We ran r²SCAN on CaF2-type PtGa2 (remark: not checked against measurements) and found that its percentage Pt s character of the projected density of states at the Fermi level is 2 %, its percentage Pt p character of the projected density of states at the Fermi level is 4 %, its Pt-d fraction of the projected DOS at the Fermi energy is 22 %, its percentage Ga s character of the projected density of states at the Fermi level is 11 %, its percentage Ga p character of the projected density of states at the Fermi level is 61 % and its Ga-d fraction of the projected DOS at the Fermi energy is 1 %. We ran PBEsol on HSE06 geometries on Sb substituting for Ga (Sb_Ga) in monoclinic InGaZnO4 [No. 10] (Ga and Zn ordered in rows, charge +1, spin 1/2, about Cs symmetry, nucleus: In with 6 O at 2.15 to 2.27 Å, 3.78 Å from the atom with the most spin) (remark: this charge is never the stable one; the isotropic part lacks core polarization) and found that its ¹¹⁵In isotropic hyperfine constant is 96.6 MHz and its axial hyperfine parameter b for indium-115 (with A∥ = a + 2b) is 2.12 MHz. When the 3C polytype of SiC (F-43m) in which tin substitutes for 1.56% of the silicon atoms (7.6×10²⁰ dopants per cm³) (neutral dopants in a periodic supercell, undoped r2SCAN lattice parameters, without SOC) is calculated with TASK on r2SCAN geometries (remark: not checked against measurements), the ratio of free-carrier concentration in the host bands to dopant concentration is 0.00. We ran r²SCAN on the Σ9 (7 7 10)/(-1 -1 14)[1-10] asymmetric tilt grain boundary in bcc Mo (remark: not checked against measurements) and found that its work of separation, W_sep is 4.42 J/m².